Calculated properties

* CaVNiP2 in I-4m2: r²SCAN + spin-orbit coupling magnetocrystalline anisotropy constant -0.012 MJ/m³, E_MCA -0.0063 meV per magnetic atom
* VFe2Pt in #123: r²SCAN + spin-orbit coupling magnetocrystalline anisotropy constant 1.79 MJ/m³, E_MCA 0.20 meV per magnetic atom, magnetic anisotropy field HK 7.1 T, magnetic hardness parameter κ 2.37, upper bound on (BH)_max 80 kJ/m³
* FeCo in C2/m: r²SCAN + spin-orbit coupling magnetocrystalline anisotropy constant 0.070 MJ/m³, E_MCA 0.0050 meV per magnetic atom, magnetic anisotropy field HK 0.073 T, upper bound on (BH)_max 136 kJ/m³ [measured: Fe0.5Co0.5 (alloy): magnetic anisotropy constant -0.0068 MJ/m³ (293 K, K1)]
* TiNi4As2 in #136: r²SCAN + spin-orbit coupling magnetocrystalline anisotropy constant 0.096 MJ/m³, E_MCA 0.053 meV per magnetic atom
* Zr3Co2RhGa3 in #189: r²SCAN + spin-orbit coupling magnetocrystalline anisotropy constant 0.19 MJ/m³, E_MCA 0.086 meV per magnetic atom
* BaSr2Fe2N4 in #71: r²SCAN + spin-orbit coupling magnetocrystalline anisotropy constant 0.074 MJ/m³, E_MCA 0.039 meV per magnetic atom
* Fe2Co in #123: r²SCAN + spin-orbit coupling magnetocrystalline anisotropy constant 0.12 MJ/m³, E_MCA 0.0083 meV per magnetic atom, magnetic anisotropy field HK 0.12 T, magnetic hardness parameter κ 0.15, upper bound on (BH)_max 220 kJ/m³
* Y2FeRu3 in R-3m: r²SCAN + spin-orbit coupling magnetocrystalline anisotropy constant -0.77 MJ/m³, E_MCA -0.50 meV per magnetic atom